Simulation summary

formula & symmetry & method & remark & phonon-limited electrical resistivity along a at 673 K [uOhm cm] & electron-phonon resistivity at 673 K along [010] [uOhm cm] & phonon-limited electrical resistivity along c at 673 K [uOhm cm] & phonon-limited electrical resistivity at 673 K, averaged over directions [uOhm cm] \\
\hline
ScPtGa & No. 62 & r²SCAN + Boltzmann transport & this method missed its lab check & 52.1 & 61.6 & 97.1 & 65.6 \\